Simulation summary

MgFeRhO4 [P4122] by r²SCAN+U → formation enthalpy -1.86 eV atom⁻¹
Sc4ZrRh5 [P4/mmm] by r²SCAN → CIELAB lightness L* 72, a* 7, CIELAB b* 16, C*ab 17
TlCdF3 [R3c] by r²SCAN → n(Tl 6s) per atom summed over filled states 1.9, DOS-weighted average of E − E_VBM over occupied Tl 6s states -1.85 eV, n(Tl 6p) per atom summed over filled states 0.4, DOS-weighted average of E − E_VBM over occupied Tl 6p states -2.48 eV, n(Cd 4d) per atom summed over filled states 9.9, DOS-weighted average of E − E_VBM over occupied Cd 4d states -5.33 eV
BaSr4Tl5 [P4/mmm] by r²SCAN → n(Ba 5p) per atom summed over filled states 5.9, DOS-weighted average of E − E_VBM over occupied Ba 5p states -14.18 eV, n(Tl 6s) per atom summed over filled states 1.7, DOS-weighted average of E − E_VBM over occupied Tl 6s states -6.30 eV, n(Tl 6p) per atom summed over filled states 2.6, DOS-weighted average of E − E_VBM over occupied Tl 6p states -1.08 eV
AgCuCl4 [C2/c] by r²SCAN+U+rVV10 → hull distance 8 meV atom⁻¹, density 3.76 g cm⁻³
CuSiAsS [R3m] by r²SCAN shifted to the HSE06 gap → calculated absorption onset relative to the band gap 0.49 eV, photon energy at which the direct absorption coefficient reaches 10 μm⁻¹ 2.20 eV, linear absorption coefficient (direct transitions, 589 nm) 3.7 per μm, ideal solar conversion efficiency of a 0.5 micron thick PV cell without phonon-assisted absorption 18.3 %
SrMgAuZn2 [Imm2] by r²SCAN → width of the hyperbolic region 0.00 eV, average interband ε₂ between 800 and 2500 nm 36
TlSn2VF8 [P-1] by r²SCAN+U → electron mass 5° off the ab-plane normal 4.8 m_0, effective mass of electrons at an angle of 8° to [1−10] 46 m_0, effective mass of electrons at an angle of 9° to [110] 49 m_0
BaMg2Rh [Cmcm] by r²SCAN → unscreened plasma energy of the conduction electrons 3.65 eV, smallest principal value of unscreened ħω_p 2.94 eV, ħω of the lowest plasmon 8.43 eV, −Re(ε)/Im(ε) at a wavelength of 633 nm 0.41, solar absorptivity of the opaque material 41 %, fraction of daylight transmitted by a 10-nm-thick film 33 %
Al4VO7 [Cmcm] by r²SCAN+U → conduction-band effective mass 0.48 m_0
CoRh2PtAl4 [R-3m] by r²SCAN → logarithmic volume derivative of the magnetic moment 1.15, modulus of hydrostatic compression 196 GPa
CsBe2P3O10 [C2/c] by r²SCAN → nearest-neighbour P–O distance 1.50 Å, nearest-neighbour Be–O distance 1.60 Å, nearest-neighbour Cs–O distance 3.14 Å
CaCuAu [C2/m] by r²SCAN → resistivity–mean free path product along the worst axis 20.5 ×10⁻¹⁶ Ω m²
LaSn2Ge [P4/mmm] by r²SCAN → ⟨q_Bader⟩(La) 1.37 e, ⟨q_Bader⟩(Sn) -0.35 e, ⟨q_Bader⟩(Ge) -0.67 e
Sr2NiPt3Al4 [P-4m2] by r²SCAN → ⟨q_Bader⟩(Sr) 1.40 e, ⟨q_Bader⟩(Ni) -1.10 e, ⟨q_Bader⟩(Pt) -2.86 e, ⟨q_Bader⟩(Al) 1.72 e
InGaF4 [C2/c] by r²SCAN shifted to the HSE06 gap → index of refraction for 589 nm light polarized perpendicular to the bc-plane 1.80, refractive index along the b axis at 589 nm 1.93, refractive index for 589 nm light polarised parallel to the c-axis 2.07